[DFT-PBEsol] Co₇Fe (No. 123), -1.5% uniaxial strain parallel to [100]: calculated band-gap energy = 0.00 eV
[PBE+D3(BJ)] ReZrSe₄ (No. 187), +2.4% uniaxial strain parallel to [11-20]: mean atomic volume = 21.9 Å³ per atom
[DFT-PBEsol] Al₂InN₃ (No. 156): formation energy from the elements = -0.91 eV per atom
[WC] TiCoAl2 (P4/mmm): calculated band-gap energy = 0.00 eV